Calculated properties

In2Ca2SrAs4 (space group C2/m, monoclinic) by HSE06 hybrid DFT => energy of formation -0.9 eV/atom
PtBaRb2O4 (space group I-4m2, tetragonal) by r2SCAN meta-GGA => energy of formation -1.5 eV/atom
Ga2PtMg6 (space group P-62m, hexagonal) by MS-B86bl => energy of formation -0.3 eV/atom
GaAuTe2 (space group I-42d, tetragonal) by BLYP+D4 => energy of formation -0.2 eV/atom
B4PAs2Sb (space group R3m) by DFT-LDA (remark: doubtful: it includes the strain energy of another functional's geometry) => energy of formation 0.1 eV/atom
GaAlSrS4 (space group I222, orthorhombic) by optB88-vdW => energy of formation -1.5 eV/atom
ZnAu2Pd2 (space group I4/mmm, tetragonal) by AM05 => energy of formation -0.3 eV/atom
ordered In0.75Al0.25As0.25Sb0.75 (space group P3m1, trigonal) by WC (remark: doubtful: it includes the strain energy of another functional's geometry) => energy of formation -0.1 eV/atom
Bi3Sb2Te (space group P-3m1) by DFT-LDA => energy of formation 0.0 eV/atom
Fr2CsScF6 (space group I4/m) by GGA-PBEsol => energy of formation -3.3 eV/atom
Sn2Cu2Ni (space group P-6m2, hexagonal) by HSE06 hybrid DFT => energy of formation -0.1 eV/atom
Ni2AgGe (space group P4/mmm) by rVV10 => energy of formation 0.1 eV/atom